Calculated properties

amorphous SiO2 with 4.1 OH per nm², C atom (in C6H16HfN2; bonded to 2 H, N and C; one of 2 alike) of the adsorbed product of the step O-H* + O-Hf(NEtMe)3* → (O)2Hf(NEtMe)2* + HNEtMe (earlier: Hf(NEtMe)4 binds at O-H and loses NEtMe as HNEtMe), coverage 0.69 per nm²
functional: PBEsol ΔSCF on r²SCAN+rVV10 geometries
remark: its lab check passed, but had no case like this; one small patch, and a learned potential made the glass; the surface is metastable, as it has a lower form; the product may have lower forms
core-level C 1s binding energy (from the vacuum level of the adsorbate-free surface, calibrated to one measured line): 291.01 eV